Calculated properties

α-AlF3(11-20), ligand transfer F* + BCl3 → Cl* + BFCl2, which hands Cl to a top Al atom (originally bonded to 5 F), 1.39 nm² cell by r2SCAN+rVV10 → equilibrium length of the newly formed Cl-Al bond in the optimized product structure 2.10 Å
gas-phase formation of Si(CH3)3(SCH3) and CH4 from Si(CH3)4 and CH3SH by protonolysis by CCSD(T)//ωB97X-D3(BJ) (remark: the same calculation in ωB97M-V missed its lab check on activation energies) → activation enthalpy at 298 K relative to the separated reactants on the singlet surface 228.5 kJ/mol
transition state for diffusion of B into the Si-terminated hexagonal MoSi2(10-11) surface, 1.4 B atoms/nm², between its most stable site up to 2.15 Å deep and that 2.15 to 4.3 Å deep by rev-vdW-DF2 (remark: the saddle leads to a state with a displaced host atom) → maximum atomic displacement d_max in the host 1.87 Å, E_strain(host) 2.75 eV
Mg,Ta-codoped polar orthorhombic HfO2 (Pca2₁) with 3.12% Mg and 6.25% Ta on the cation sites, stress-free, one quasi-random Hf29Ta2MgO64 cell, uniform polarization reversal with the polar and spacer layers swapping roles by r2SCAN+rVV10 → saddle-point volume per cation site 34.93 Å3, calculated bandgap energy (at the transition state) 4.6 eV
InP (110) surface, otherwise clean, reaction AsH2C(CH3)3(g) + CH3* → AsHC(CH3)3* + CH4(g) (exchange with a surface group; the molecule's H atom bonds to the surface group's C atom, and the rest of the molecule stays on the surface) at a surface In atom, a neighbouring P bears H, 1.47 nm² cell by ωB97M-V//r2SCAN+rVV10 (remark: not checked against measurements) → reactant adsorption energy (negative if bound) -1.15 eV, overall reaction energy, from separated reactants to separated products -1.12 eV, energy of reaction from isolated reactants to adsorbed products, before any product desorbs -1.41 eV, desorption energy of the gaseous product 0.29 eV
silicon (Si), complex of a substitutional Pt atom and C at an interstitial site (Pt_Si–C_i), net spin 1 μB at charge +1 and 0 μB at charge 0, in a metastable form at charge 0 by r2SCAN meta-GGA (remark: the same atoms are lower as another defect; this method missed its lab check) → E(+1/0) - E_VBM 0.20 eV, E_CBM - E(+1/0) 0.57 eV
monoclinic IGZO (InGaZnO4) in P2/m, No. 10, complex of a W-on-In substitution and a missing Ga atom (W_In–v_Ga), with its cations ordered, on the In site with 6 O neighbours at a mean 2.19 Å, net spin 2 μB at charge +2 and 1 μB at charge +1 by HSE06 + one-dimensional multiphonon theory (remark: such values missed their lab check badly, and real capture can be far faster) → direct multiphonon hole capture cross-section at 300 K, charge state +1 8e-18 cm², direct multiphonon hole capture cross-section at 150 K, charge state +1 9.1e-19 cm², direct multiphonon hole capture cross-section at 450 K, charge state +1 2e-17 cm², hole capture coefficient C_p at 300 K by direct multiphonon capture, initial charge state +1 6.5e-11 cm³/s, thermal activation energy of σ_p near 300 K, hole capture by the defect in charge state +1 0.07 eV
bare Ir(111), ordered monolayer of the carboxylic acid C13H26O2 (R-COOH → RCOO* + ½ H2, R = dodecyl), 3.93 molecules per nm², 1 per cell by optB88-vdW on rev-vdW-DF2 geometries (remark: not checked against measurements; noisy by about 0.05 eV) → bare-substrate work function 5.77 eV
gaseous PtCl2(cod)⁻, doublet, anion of: dichloro(1,5-cyclooctadiene)platinum by ωB97X-D3(BJ) → Pt(center)–Cl(ligand) distance 2.426 Å, shortest centre–ligand Pt–C bond distance 2.112 Å, longest Pt(center)–C(ligand) distance 2.191 Å, angle subtended at Pt by two Cl atoms 94 deg, Cl-Pt-cod angle 133 degrees
interstitial F in non-crystalline Ga-Zn oxide of metal ratio Ga:Zn = 2:1, at a site where it rests at charge -1 as a fluoride ion, with F bonded to Zn at 1.87 Å, Zn at 2.02 Å, Fermi level at the conduction band minimum, against ½F2 by HISS (remark: a learned potential made the glass; not checked against measurements; one site in one model; includes a lasting rearrangement of the glass) → energy required to form the defect in charge state -1 -5.27 eV
gaseous Si(NMe2)3(OiPr), name: tris(dimethylamino)(isopropoxy)silane by binary-encounter-Bethe (BEB) theory on G0W0 levels//ωB97X-D3(BJ) (remark: not checked against measurements) → total electron impact ionisation cross-section at 70 eV 39.7 Å², total electron impact ionisation cross-section at 100 eV 38.7 Å², total electron impact ionisation cross-section at 200 eV 30.7 Å², total electron impact ionisation cross-section at 500 eV 17.9 Å², total electron impact ionisation cross-section at 1000 eV 10.9 Å²
reaction SiCl4* → SiCl3* + Cl* on Si-terminated NiSi2(111) precovered with 5.2 CH2CHCH2 per nm², 1.15 nm² cell by harmonic transition-state theory on rev-vdW-DF2 (remark: this method missed its lab check on clean surfaces' barriers; the surface itself rearranges; the layer has a lower arrangement that the search missed; the search may have missed a lower arrangement of the layer; the barrier may be too low, as DFT didn't follow the whole path; may be too fast, as any rise to the separated fragments isn't counted) → log10 of the forward rate constant in s⁻¹ at 200 °C -10.1, log10 of the forward rate constant in s⁻¹ at 300 °C -6.0, log10 of the forward rate constant in s⁻¹ at 400 °C -3.2
pristine GaN(10-10), Cl atom (bonded to Si, and to Ga of the surface) of intact adsorbed SiMe3Cl, coverage 1.01 per nm² by HSE06 ΔSCF on r2SCAN+rVV10 geometries (remark: its lab check passed, but had no case like this; at best metastable, as a reacted form is lower) → BE(Cl 2p3/2) relative to E_vac of the surface prior to adsorption (single-line experimental calibration) 205.39 eV
aqueous cleavage of the Si-O bond of Si(OH)2-O in the ring Si(OH)2O(SiH2O) (a cluster model of strained SiO2) by two HF, 3 further explicit waters, etchant at 1 mol/L, its parts already together, associative path by ωB97M-V/SMD//B3LYP-D4 (remark: this method missed its lab check; in ωB97M-V/SMD it lies below a neighboring minimum, so is no barrier from that side) → ΔG(separated reactants → TS2) for Si–O bond cleavage with 3 transfers of H at 25 °C -10.9 kJ/mol
alpha-quartz SiO2 in P3221, Hf on Si's site next to Hf on Si's site, charge -1, spin 1/2, about C1 symmetry, nucleus: O with 2 Hf at 1.93 to 1.97 Å, 1.97 Å from the atom with the most spin by HSE06 hybrid DFT → principal component of A(¹⁷O) with the smallest absolute value 1.56 MHz, ¹⁷O principal hyperfine coupling constant (middle by magnitude) 4.29 MHz, oxygen-17 hyperfine interaction tensor eigenvalue farthest from zero -30.9 MHz, core-polarization contribution to the ¹⁷O isotropic hyperfine coupling constant 6.71 MHz
gas-phase dissociation Te(NEt2)(OH)⁻ → Te(NEt2) + OH⁻ by ωB97M-V//ωB97X-D3(BJ) (remark: not checked against measurements) → ΔE_diss(0 K) 1.62 eV
cubic tantalum metal (Ta) in Im-3m, No. 229, substitutional Re on the Ta site at the 1/2⟨111⟩ screw dislocation, Burgers vector 1/2⟨111⟩, line along ⟨111⟩, one defect per 8.5 Å of line by RPBE on PBEsol geometries (remark: the same calculation in r2SCAN missed its lab check; only the best place tried, as it's hardly bound or is repelled) → dislocation binding energy E_b (E_b > 0 means attraction) -0.02 eV
the gas-phase protolysis SiHCl3 + CH3SH → SiHCl2SCH3 + HCl by PBE0-D3(BJ)//ωB97X-D3(BJ) → heat of reaction ΔH at 298 K 24.6 kJ/mol
α-quartz germania, Pt at an interstitial site (Pt_i), in the lowest form on its migration path by r2SCAN meta-GGA (remark: a rival form or path lies close; not checked against measurements) → lowest principal value of the force dipole tensor at defect charge q = +2, Fermi level at the top of the valence band (positive when it dilates the crystal) -1.7 eV, elastic dipole tensor, middle principal component, q = +2, E_F at VBM, positive if the defect expands the lattice 2.2 eV, largest principal value of the elastic dipole tensor in charge state +2 with the Fermi level at the VBM (positive for lattice expansion) 5.7 eV
amorphous In-Ga-Zn oxide (In:Ga:Zn = 1:3:6), O atom (bonded to 1 Ga and 3 Zn; 3.08 Å from the defect) at interstitial H (charge -1; as a hydroxyl; nearest metals Ga at 2.3 Å, Zn at 2.3 Å, Zn at 2.6 Å, Zn at 2.7 Å and Zn at 2.8 Å) by LAK on r2SCAN geometries (remark: such values missed their lab check; a learned potential made the glass; metals trap two of the electrons, and in HSE06 such forms are almost never as stable as charge +1) → NQCC C_Q for ¹⁷O -4.02 MHz
a single Fe adatom at a close-packed step of Pt(100) by transition-state theory on RPBE with r2SCAN+rVV10's prefactor (remark: the same calculation in r2SCAN+rVV10 missed its lab check on barriers) → hopping rate per path for step descent at 25 °C 2.3e-06 s⁻¹, hopping rate per path for step descent at 100 °C 0.011 s⁻¹, hopping rate per path for step descent at 250 °C 170 s⁻¹, hopping rate per path for step descent at 400 °C 35000 s⁻¹
magnesia (MgO), As at an interstitial site (As_i), charge -1, no free-carrier scattering, 1e20 defects/cm³ by HSE06 (partly with r2SCAN force constants) + T-matrix and Boltzmann transport (remark: the same calculation in r2SCAN missed its lab check on dopants that give free carriers; the defect's scattering is probably a little low) → average phonon-defect scattering rate at 2 THz 35 ns⁻¹, average phonon-defect scattering rate at 3 THz 490 ns⁻¹, average phonon-defect scattering rate at 4 THz 770 ns⁻¹, average phonon-defect scattering rate at 6 THz 330 ns⁻¹, average phonon-defect scattering rate at 8 THz 260 ns⁻¹, average phonon-defect scattering rate at 12 THz 350 ns⁻¹
In-O bond breaking by H3PO4(aq) in In2O3 modeled as an InCl2(H2O)-OIn(OH)2(H2O) cluster, 3 further explicit waters, etchant at 1 mol/L, a path on which the metal first binds the new group by PBE0-D3(BJ)/SMD//B3LYP-D4 (remark: this method missed its lab check; in ωB97M-V/SMD it lies below a neighboring minimum, so is no barrier from that side; includes the metal's uptake of water; the metal may hold too few waters; forms with a further bridge, which can be much lower, were left out) → relative Gibbs energy of TS1 (In-O bond forming and H transfer, 25 °C, separated reactants taken as zero) -59.0 kJ/mol
near-surface N diffusion into the Al-terminated Al3Ta(110) slab, the most weakly bound atom of an adsorbed layer of 4.3 N atoms/nm² (3 per cell), with the others left on the surface, from its most stable site up to 2.15 Å deep to that 2.15 to 5 Å deep by BEEF-vdW + harmonic transition-state theory on rescaled rev-vdW-DF2 geometries and vibrations (remark: not checked against measurements) → log10 of the rate coefficient in 1/s at 200 °C -4.5, log10 of the rate coefficient in 1/s at 300 °C -1.4, log10 of the rate coefficient in 1/s at 400 °C 0.7